At the r2SCAN+U+rVV10 level, MgMn<sub>3</sub>I<sub>8</sub> (No. 166) shows an in-plane (ab) hole effective mass of 1.4 m_e.

At the r2SCAN meta-GGA level, Hf<sub>2</sub>ON<sub>2</sub> (No. 1) shows a m<sub>h</sub>* along [101] of 1.3 m_e, a hole mass along an axis tilted 4° from [110] of 1.6 m_e and a hole mass along an axis tilted 4° from [011] of 6.1 m_e.

At the r2SCAN+rVV10 level, KAuS3 (C2/c) shows a hole eff. mass (3° from bc-plane normal) of 0.92 m_e, a hole effective mass at 3° from the c axis of 1.9 m_e and a hole mass along the b-axis of 5.2 m_e.

At the r2SCAN meta-GGA level, copper(II) uranate (No. 14) shows a hole eff. mass (8° from bc-plane normal) of 2.3 m_e, a hole mass along the b-axis of 4.3 m_e and a hole effective mass at 8° from the c axis of 18 m_e.

At the r2SCAN+U level, NaFeW2O8 (P2/c) shows a m*<sub>h</sub>,∥c of 2.2 m_e and a hole mass along the b-axis of 11 m_e.

At the r2SCAN+rVV10 level, Ba<sub>2</sub>Ge<sub>2</sub>Se<sub>5</sub> (No. 62) shows a hole mass along the b-axis of 0.76 m_e, a hole effective mass along [100] of 2.7 m_e and a m*<sub>h</sub>,∥c of 7.2 m_e.

At the r2SCAN meta-GGA level, LiCd2GaO4 (I-4) shows an in-plane (ab) hole effective mass of 2.4 m_e and a m*<sub>h</sub>,∥c of 1.8 m_e.

According to r2SCAN+U, Ca2MnWO6 (R3) has an in-plane (ab) hole effective mass of 14 m_e and a m*<sub>h</sub>,∥c of 5.2 m_e.

According to r2SCAN meta-GGA, MgCdSi2As4 (I-4) has an in-plane (ab) hole effective mass of 0.55 m_e and a m*<sub>h</sub>,∥c of 0.31 m_e.

According to r2SCAN meta-GGA, KLi6BiO6 (R-3m) has an in-plane (ab) hole effective mass of 1.8 m_e and a m*<sub>h</sub>,∥c of 1.4 m_e.

At the r2SCAN meta-GGA level, In2(HPO3)3 (P63/m) shows an in-plane (ab) hole effective mass of 37 m_e and a m*<sub>h</sub>,∥c of 20 m_e.

At the r2SCAN meta-GGA level, Ba<sub>3</sub>CdTc<sub>2</sub>O<sub>9</sub> (No. 164) shows an in-plane (ab) hole effective mass of 2.5 m_e and a m*<sub>h</sub>,∥c of 20 m_e.